Compound & Case & Functional & Remark & Adsorption energy (negative if bound) [eV] \\
\hline
hexafluorobutadiene adsorbed on bare amorphous InGaZnO4 & coverage 0.86 per nm², intact & rev-vdW-DF2//r2SCAN+rVV10 & not checked against measurements; one small patch, and a learned potential made the glass; a bond of the surface opens & -2.63 \\